formula  symmetry  system  lab value  functional  remark  result
BiSbTe<sub>3</sub>  R3m, rhombohedral  2D form, number of layers: 3  -  PBE+D3(BJ)  -  cleavage energy 0.5 J/m²
SnSi<sub>4</sub>C<sub>5</sub>  R3m, rhombohedral  neutral missing carbon atom (v<sub>C</sub>) (site 4 of 5), 30-site supercell, all Δμ = 0 relative to the elemental phases  -  GGA-PBE  doubtful  defect formation energy 4.3 eV
GeSi<sub>5</sub>N<sub>8</sub>  Pm, monoclinic  neutral missing silicon atom (v<sub>Si</sub>) (site 2 of 5), 28-site supercell, all Δμ = 0 relative to the elemental phases  -  SevenNet-l3i5+D3(BJ) (machine-learned potential)  -  defect formation energy 11.4 eV
SnSi<sub>2</sub>Ge  Cm, monoclinic  -  -  GGA-PBE  -  energy of mixing from SnSi3 and SnGe3 in the R3m structure 17.29 meV/atom
WMo<sub>2</sub>  C2/m, monoclinic  -  -  SevenNet-l3i5 (machine-learned potential)  -  energy of formation 0.0 eV per atom
Li2Zn2AsP  P-4m2  -  -  SCAN  -  volume 16 Å³ per atom
rock-salt yttrium monoselenide  -  phosphorus replacing selenium (P<sub>Se</sub>), substituted fraction x = 1/16  -  r²SCAN  -  lattice constant a 5.757 Å; mean distance from the doped site to its 6 nearest neighbours 2.738 Å; change in volume per atom -0.117 %
Na2TaNbO6  Fm-3m  -  -  MACE-MPA-0+D3(BJ) (machine-learned potential)  -  Poisson's ratio (Hill average) 0.272; longitudinal speed of sound in a polycrystal 7.665 km/s; transverse speed of sound in a polycrystal 4.287 km/s; elastic Debye temperature 611.1 K
beta-Ge3N4  P63/m  Bi substituting for Ge, 1 in 12  -  LDA  doubtful: it includes the strain energy of another functional's geometry  substitution energy 4.7 eV
barium zinc oxysulfide  Cmcm, orthorhombic  (100) surface plane, 9.8 Å thin film  -  revTPSS  doubtful: it includes the strain energy of another functional's geometry  surface energy 0.8 J/m²
zirconium silicate  P2, monoclinic  -  -  GGA-PBEsol  -  mean distance from Zr to its 4 nearest neighbours 1.976 Å
IrCo<sub>2</sub>  Immm, orthorhombic  neutral missing cobalt atom (v<sub>Co</sub>), +4.5% biaxial (010) strain, 24-atom supercell, Co-rich conditions  -  PET-OMat-S (machine-learned potential)  -  defect formation energy 1.5 eV
WAlN2  P3m1  (11-20) surface, 4.5 Å film  -  r²SCAN  -  work function 3.3 eV
AlSc2InN4  I4/mmm  O substituting for N (next to 1 Al, 1 In and 4 Sc), 1 in 16  -  SevenNet-0 (machine-learned potential)  -  substitution energy -2.6 eV
Hf<sub>3</sub>SnSe<sub>2</sub>S<sub>6</sub>  C2/m, monoclinic  2D form, number of layers: 2  -  r2SCAN+D3(BJ)  -  electron affinity 6.3 eV
MgPb<sub>3</sub>O<sub>4</sub>  I4mm, tetragonal  -  -  vdW-DF-C09  doubtful: it relaxed to a cell whose proportions differ from the given one's by over 8%  volume 18 Å³ per atom
SnSiO<sub>4</sub>  P2<sub>1</sub>, monoclinic  (100) surface plane, 13.9 Å thin film  -  GGA-PBE  -  electron affinity 5.6 eV
IrCuAl4  I422  -  -  GGA-PBEsol  -  density of states within about 0.4 eV of the Fermi level 0.410 states/eV per atom
Si<sub>2</sub>CGe  P3m1, trigonal  (11-20) surface plane, 5.2 Å thin film  -  GGA-PBE  doubtful: it includes the strain energy of another functional's geometry  surface energy 0.6 J/m²
cubic BaTiO3  Pm-3m  -  BaTiO3 (P4mm): longitudinal speed of sound = 5.47 km/s (ceramic, poled, along poling axis), transverse speed of sound = 3.16 km/s (ceramic, poled, 90° cut to poling axis)  GGA-PBEsol  -  longitudinal speed of sound in a polycrystal 7.424 km/s; transverse speed of sound in a polycrystal 4.410 km/s; elastic Debye temperature 621.9 K
tungsten disulfide  -  neutral missing tungsten atom (v<sub>W</sub>) in a sheet, calculated in a cell of 36 atoms  -  HSEsol  -  ionization potential 6.1 eV
W<sub>3</sub>MoS<sub>4</sub>Te<sub>2</sub>Se<sub>2</sub>  Pm, monoclinic  -  -  r²SCAN  doubtful: it includes the strain energy of another functional's geometry  energy of mixing from W3MoS4Se4 and W3MoS4Te4 in the Pm structure -0.370 meV/atom
2H-tungsten diselenide  -  neutral interstitial lithium (Li<sub>i</sub>), +1% biaxial strain in the (0001) plane, 24-atom supercell  -  PBE+D3(BJ)  -  largest shift of a host atom 0.075 Å
Ti4GaAl3  Cmmm  neutral Al vacancy (next to 2 Al, 2 Ga and 8 Ti), 32-atom cell, from the pure elements  -  GGA-PBEsol  -  defect formation energy 2.7 eV
TlF-I  P4/nmm  sheet, 2 layers  -  HSE06@PBE  -  theoretical smallest direct gap 4.239 eV
CoNiCu<sub>2</sub>  I-4m2, tetragonal  (100) surface plane, 3.5 Å thin film  -  GGA-PBEsol  -  mean distance to the nearest neighbour 2.358 Å; distance between the film's outermost nuclei 2.171 Å; shortest distance between two atoms 2.291 Å
GeSi<sub>9</sub>  Cm, monoclinic  neutral silicon self-interstitial (Si<sub>i</sub>), calculated in a cell of 30 atoms  -  GGA-PBEsol  -  largest shift of a host atom 0.180 Å
PdNiTe<sub>4</sub>  C2/m, monoclinic  (010) surface plane, 8.0 Å thin film  -  GGA-PBEsol  -  work function 4.8 eV
CuGaSSe  Cc, monoclinic  (010) surface plane, 7.7 Å thin film  -  GGA-PBE  -  ionization potential 5.2 eV
rock-salt lead sulfide  -  (001) surface plane, 11.7 Å thin film  -  GGA-PBE  doubtful: it includes the strain energy of another functional's geometry  surface energy 0.2 J/m²
3R-molybdenum disulfide  R3m, rhombohedral  2D form, number of layers: 3  -  HSE06@PBE  -  theoretical band gap 1.5 eV
SrGeTeS<sub>6</sub>  P312, trigonal  (11-20) surface plane, 12.7 Å thin film  -  HSEsol  doubtful: the cells may differ in a second way, such as a distortion that only some of them made, so their differences needn't come from the stated change  electron affinity 4.6 eV